Simulation summary

Task: estimate the DFT-r2SCAN result for Mg5Tl2 (Ibam).
Answer: spectral width of the hyperbolic regime 0.00 eV and average interband contribution to Im(ε) in the 800–2500 nm range 45